DFT results

Task: estimate the GGA-PBEsol result for Li4ZrTiSi2O10 (P4mm) (-2.4% biaxial strain in the (001) plane).
Answer: lattice constant a 6.432 Å, lattice constant c 4.500 Å, density 3.416 g/cm³, mean distance to the nearest neighbour 1.765 Å, shortest distance from Ti to its first shell of neighbours 1.703 Å and longest distance from Ti to its first shell of neighbours 1.703 Å

Q: What does GGA-PBEsol give for kappa-AlCFe₃?
A: The lattice constant a is 3.727 Å, the density is 6.625 g/cm³ and the mean distance to the nearest neighbour is 2.018 Å.
Experiment gives AlCFe3 (Pm-3m) a = 3.758 Å (CaTiO3 type).